Simulation summary

According to DFT (LDA), TiGe2O6 (P-31m) (on the lattice of TiSn2O6) (remark: without LO-TO splitting) has a highest Γ-point phonon frequency of 590 cm^-1. According to MACE-MPA-0 (machine-learned potential), chalcopyrite CuGaTe2 (I-42d) (remark: without LO-TO splitting) has a highest Γ-point phonon frequency of 192 cm^-1. According to DFT-r2SCAN, Al2PSb (R3m) (+0.75% uniaxial strain along [0001]) (remark: without LO-TO splitting) has a highest Γ-point phonon frequency of 431 cm^-1. At the DFT-PBEsol level, Mn3V (Pm-3m) (remark: without LO-TO splitting) shows a highest Γ-point phonon frequency of 375 cm^-1.